Calculated properties

| Crystal | Space group | System | Functional | Remark | Ionization energy [eV] |
|---|---|---|---|---|---|
| TeSe2 | - | Bi substituting for Te in a sheet, 1 in 12 | r²SCAN | doubtful: the cells may differ in a second way, such as a distortion that only some of them made, so their differences needn't come from the stated change | 5.51 |
| BeCd$_4$Te$_5$ | Imm2, No. 44 | (100) surface, 6.7 Å film | GGA-PBEsol | - | 5.32 |
| Mg2Zn2S3Te | Cm | (010) surface, 8.0 Å film | r²SCAN | - | 6.24 |
| Cs$_2$NaTiBr$_6$ | - | (110) thin film, about 8 Å thick | r²SCAN | - | 4.79 |
| pyrite-type FeTe$_2$ | - | (001) surface, 6.2 Å film | LDA | - | 4.82 |
| Li3SbO4 | P2/c | (110) surface, 7.6 Å film | PBEsol+D3(BJ) | - | 4.67 |
| NaAlP$_2$Se$_6$ | C2, No. 5 | two-dimensional crystal, 3 layers | HSE12 | - | 6.89 |
| NaTaOCl$_4$ | - | two-dimensional crystal | LDA | - | 8.00 |
| Hg$_2$Zn$_3$S$_4$Se | I-4m2, No. 119 | (100) surface, 7.9 Å film | HSE | - | 6.22 |
| CuC$_2$NH$_2$Br | P-1, No. 2 | two-dimensional crystal, 1 layer | r2SCAN+D3(BJ) | - | 4.56 |
| TlGeI$_3$ | Pnma, No. 62 | (010) surface, 4.3 Å film | sX-LDA | - | 6.41 |
| CaHSBr | P63mc | (11-20) surface, 4.3 Å film | r2SCAN+SOC | - | 7.16 |
| La$_3$CuO$_6$ | - | (110) thin film, about 10 Å thick (on the ordered crystal's own axes) | HSE | - | 6.13 |
| Pt$_3$Se$_4$Te$_2$ | - | vanadium dopant on a platinum site (next to 3 Se and 3 Te) in a sheet, 1 in 9 | TM | doubtful | 4.94 |
| Ga$_4$AlP$_5$ | R3m, No. 160 | (11-20) surface, 5.8 Å film | AM05 | - | 5.36 |
| CaPbO3 | Pnma | (001) surface, 11.3 Å film | MS0 | - | 6.06 |